Simulation summary

β-Si3N4, N(Si), net charge -1 e | r2SCAN (remark: such values missed their lab check) | N 1s initial-state CLS (binding-energy scale, perfect-crystal reference) of one atom at a distance of 0.6 Å from the defect centre: 3.71 eV | N 1s binding energy shift from the defect-free crystal in the initial-state approximation, for one atom 1.4 Å from the defect centre (lower value of 2 site types at this distance): 1.58 eV | initial-state chemical shift of the nitrogen 1s binding energy, referenced to the perfect lattice, for the atom with the higher value of 2 distinct kinds lying 1.4 Å from the centre of the defect: 2.02 eV | N 1s initial-state CLS (binding-energy scale, perfect-crystal reference) of one atom at a distance of 2.0 Å from the defect centre: -2.38 eV | N 1s initial-state CLS (binding-energy scale, perfect-crystal reference) of one atom at a distance of 2.4 Å from the defect centre: -2.76 eV | N 1s initial-state CLS (binding-energy scale, perfect-crystal reference) of one atom at a distance of 3.0 Å from the defect centre: -0.54 eV